We ran r2SCAN with HSE06's shift on amorphous Ge46Si15Se34Te5 (remark: a learned potential made the glass; this method failed a lab check: Tauc gap, between like materials) and found that its calculated optical band gap (Tauc) is 0.747 eV.
When amorphous hafnium aluminum oxynitride (Al/(Hf+Al) = 0.09, N/(N+O) = 0.5) is calculated with r2SCAN with HSE06's shift (remark: a learned potential made the glass), the calculated optical band gap (Tauc) is 3.30 eV and the n(633 nm) is 2.451.
We ran r2SCAN with HSE06's shift on amorphous silicon oxynitride (N/(N+O) = 0.43) (remark: a learned potential made the glass) and found that its calculated optical band gap (Tauc) is 5.22 eV and its n(633 nm) is 1.717.
We ran r2SCAN with HSE06's shift on amorphous Ge0.05Si0.33Se0.62 (remark: a learned potential made the glass; this method failed a lab check: Tauc gap, between like materials) and found that its calculated optical band gap (Tauc) is 2.28 eV.
We ran r2SCAN with HSE06's shift on amorphous Hf0.82Lu0.18O1.91 (remark: a learned potential made the glass) and found that its calculated optical band gap (Tauc) is 5.41 eV and its n(633 nm) is 2.083.
We ran r2SCAN with HSE06's shift on amorphous Ta0.38Ti0.3Bi0.2Zr0.12O2.09 (remark: a learned potential made the glass) and found that its calculated optical band gap (Tauc) is 4.05 eV and its n(633 nm) is 2.274.
We ran r2SCAN with HSE06's shift on amorphous Ge0.11As0.5Te0.39 (remark: a learned potential made the glass; this method failed a lab check: Tauc gap, between like materials) and found that its calculated optical band gap (Tauc) is 0.755 eV.
We ran r2SCAN with HSE06's shift on amorphous Sn0.09Ge0.5Si0.11S0.3 (remark: a learned potential made the glass; this method failed a lab check: Tauc gap, between like materials) and found that its calculated optical band gap (Tauc) is 0.646 eV.
We ran r2SCAN with HSE06's shift on amorphous silicon aluminum oxynitride (Al/(Si+Al) = 0.11, N/(N+O) = 0.35) (remark: a learned potential made the glass) and found that its calculated optical band gap (Tauc) is 5.68 eV and its n(633 nm) is 1.687.
We ran r2SCAN with HSE06's shift on amorphous Si0.69Ti0.25B0.06O1.97 (remark: a learned potential made the glass) and found that its calculated optical band gap (Tauc) is 4.79 eV and its n(633 nm) is 1.650.
When amorphous Sb45In20Ge5S30 is calculated with r2SCAN with HSE06's shift (remark: a learned potential made the glass; this method failed a lab check: Tauc gap, between like materials), the calculated optical band gap (Tauc) is 0.286 eV.
We ran r2SCAN with HSE06's shift on amorphous Si0.68P0.19Zr0.13O2.1 (remark: a learned potential made the glass) and found that its calculated optical band gap (Tauc) is 6.33 eV and its n(633 nm) is 1.546.
We ran r2SCAN with HSE06's shift on amorphous Ge36Te64 (remark: a learned potential made the glass; this method failed a lab check: Tauc gap, between like materials) and found that its calculated optical band gap (Tauc) is 0.429 eV.
We ran r2SCAN with HSE06's shift on amorphous Zn0.52Si0.28W0.2O1.68 (remark: a learned potential made the glass) and found that its calculated optical band gap (Tauc) is 4.38 eV and its n(633 nm) is 1.814.
We ran r2SCAN with HSE06's shift on amorphous silicon aluminum oxynitride (Al/(Si+Al) = 0.38, N/(N+O) = 0.1) (remark: a learned potential made the glass) and found that its calculated optical band gap (Tauc) is 6.20 eV and its n(633 nm) is 1.605.
We ran r2SCAN with HSE06's shift on amorphous Ge0.22Sb0.36P0.11S0.31 (remark: a learned potential made the glass; this method failed a lab check: Tauc gap, between like materials) and found that its calculated optical band gap (Tauc) is 0.709 eV.
When amorphous Hf0.91Al0.09O1.96 is calculated with r2SCAN with HSE06's shift (remark: a learned potential made the glass), the calculated optical band gap (Tauc) is 5.53 eV and the n(633 nm) is 2.049.
We ran r2SCAN with HSE06's shift on amorphous Sn0.08As0.5Sb0.12Te0.3 (remark: a learned potential made the glass; this method failed a lab check: Tauc gap, between like materials) and found that its calculated optical band gap (Tauc) is 0.489 eV.
We ran r2SCAN with HSE06's shift on amorphous Hf0.75Ta0.25O2.12 (remark: a learned potential made the glass) and found that its calculated optical band gap (Tauc) is 5.03 eV and its n(633 nm) is 2.110.
When amorphous Si56B27K17 oxide is calculated with r2SCAN with HSE06's shift (remark: a learned potential made the glass), the calculated optical band gap (Tauc) is 7.05 eV and the n(633 nm) is 1.469.
When amorphous Ta0.37La0.36Hf0.27O2 is calculated with r2SCAN with HSE06's shift (remark: a learned potential made the glass), the calculated optical band gap (Tauc) is 5.06 eV and the n(633 nm) is 2.075.
When amorphous Ge0.11Te0.5Se0.39 is calculated with r2SCAN with HSE06's shift (remark: a learned potential made the glass; this method failed a lab check: Tauc gap, between like materials), the calculated optical band gap (Tauc) is 0.891 eV.
When amorphous Ge0.17Sb0.5Se0.33 is calculated with r2SCAN with HSE06's shift (remark: a learned potential made the glass; this method failed a lab check: Tauc gap, between like materials), the calculated optical band gap (Tauc) is 0.446 eV.
When amorphous Ca38Si32Al30 oxide is calculated with r2SCAN with HSE06's shift (remark: a learned potential made the glass), the calculated optical band gap (Tauc) is 6.10 eV and the n(633 nm) is 1.640.
When amorphous Si63Ca14Zn12Zr11 oxide is calculated with r2SCAN with HSE06's shift (remark: a learned potential made the glass), the calculated optical band gap (Tauc) is 5.81 eV and the n(633 nm) is 1.628.
When amorphous Ta0.87Zr0.13O2.43 is calculated with r2SCAN with HSE06's shift (remark: a learned potential made the glass), the calculated optical band gap (Tauc) is 4.72 eV and the n(633 nm) is 2.112.
We ran r2SCAN with HSE06's shift on amorphous Zn0.67W0.2In0.07Ge0.06O1.5 (remark: a learned potential made the glass) and found that its calculated optical band gap (Tauc) is 3.43 eV and its n(633 nm) is 1.986.
We ran r2SCAN with HSE06's shift on amorphous Si77Al23 oxynitride with 40% N (remark: a learned potential made the glass) and found that its calculated optical band gap (Tauc) is 5.19 eV and its n(633 nm) is 1.748.
We ran r2SCAN with HSE06's shift on amorphous hafnium aluminum oxynitride (Al/(Hf+Al) = 0.48, N/(N+O) = 0.5) (remark: a learned potential made the glass) and found that its calculated optical band gap (Tauc) is 3.68 eV and its n(633 nm) is 2.257.
We ran r2SCAN with HSE06's shift on amorphous Si0.5Al0.33Y0.17O1.75 (remark: a learned potential made the glass) and found that its calculated optical band gap (Tauc) is 6.45 eV and its n(633 nm) is 1.618.
We ran r2SCAN with HSE06's shift on amorphous silicon aluminum oxynitride (Al/(Si+Al) = 0.47, N/(N+O) = 0.15) (remark: a learned potential made the glass) and found that its calculated optical band gap (Tauc) is 5.95 eV and its n(633 nm) is 1.662.
When amorphous Zr0.55Bi0.45O1.78 is calculated with r2SCAN with HSE06's shift (remark: a learned potential made the glass), the calculated optical band gap (Tauc) is 3.62 eV and the n(633 nm) is 2.320.